Simulation summary

## CaTi4Se8 (space group R-3m), on the lattice of CaTi4S8
PBE results
DOS within ~0.4 eV of E_F: 0.469 states/eV per atom

## ordered CuS0.5Se0.5 (space group P3m1)
r2SCAN+D4 results
DOS within ~0.4 eV of E_F: 0.344 states/eV per atom